Calculated properties

[DD-RSH-CAM] ordered inverse spinel zinc orthostannate (space group P4_122, #91), magnesium at the tin position: lowest stable net charge = -2 e
[r2SCAN with HSE06 band edges] Al7BN8 (space group Cm), C on Al's site, an ordered alloy, on the 4b site with 4 N neighbours at a mean 1.90 Å (remark: this method missed its lab check): lowest stable net charge = -3 e